| formula | case | theory | remark | (1+/1-) charge transition level below the CBM [eV] |
|---|---|---|---|---|
| F on O's site in amorphous InGaZnO4 (cooled at 270 K/ps) | at an O site originally bonded to Ga at 1.88 Å, In at 2.18 Å, Ga at 2.22 Å, In at 2.30 Å | DFT-HSE06 | a learned potential made the glass; not checked against measurements; one site in one model; may include the glass's own relaxation; includes a lasting rearrangement of the glass | -0.35 |